Formula, Symmetry, Case, Functional, Result, measured
ordered Cd0.8Zn0.2S, R3m, -, HSE06, theoretical min. direct gap 2.207 eV, -
LiAgPbF6, P312, -, DD-r²SCANH+SOC, theoretical min. direct gap 4.692 eV, -
B2NAs, I-42d, -, LAK, theoretical min. direct gap 2.785 eV, -
Ca2CdIBr5, Cm, -, HSE06+D3(BJ), theoretical min. direct gap 3.967 eV, -
CsRbSrS2O8, R3m, -, HSE06, theoretical min. direct gap 7.595 eV, -
BeAg2GeTe3Se, P1, +3% biaxial strain in the (001) plane, DD-RSH-CAM, theoretical min. direct gap 1.355 eV, -
ordered AlP0.75As0.25, P-4m2, "(001) biaxial strain, ε = -1%", HSE06, theoretical min. direct gap 2.214 eV; elastic strain energy 1.846 meV per atom; mean in-plane stress (negative in compression) -1.392 GPa, -
calcium ferrite-type strontium indium oxide, -, "(001) biaxial strain, ε = +0.8%", r²SCAN, theoretical min. direct gap 2.571 eV, "unstrained SrIn2O4 (tunnel structure, Pnma): band gap = 3.6 eV"
ordered MgSn0.5Si0.5N2, I-42m, at a pressure of 2 GPa, HSE06, theoretical min. direct gap 3.268 eV, -
Li5CuO4, C2/m, "-1.5% biaxial strain in the (100) plane, other dimensions held", r²SCAN, theoretical min. direct gap 1.673 eV, -
Ga7P3As3Sb, R3m, "uniaxial ε_[0001] = +2.4%, ε_⊥ = 0", r²SCANh, theoretical min. direct gap 0.479 eV; elastic strain energy 6.406 meV per atom; σ_uniaxial (tensile > 0) 3.789 GPa, -
BaCdF4, Cmcm, keeping the BaMgF4 lattice, HSE06, theoretical min. direct gap 6.037 eV, -
ordered Mg0.75Cd0.25Te0.25S0.75, R3m, uniaxial [11-20] strain of -1%, HSE06, theoretical min. direct gap 2.599 eV, -
ordered Mg0.75Cd0.25O, P3m1, keeping the Mg3ZnO4 lattice, HSEsol, theoretical min. direct gap 2.635 eV, -
Br2ICl, C2/m, "(001) biaxial strain, ε = +3%", TPSSh, theoretical min. direct gap 2.100 eV, -
Sc2SbAsO6, R3m, +1.6% biaxial (10-10) strain at constant perpendicular cell length, HSE06, theoretical min. direct gap 5.248 eV; elastic strain energy 4.359 meV per atom; mean in-plane stress (negative in compression) 2.876 GPa, -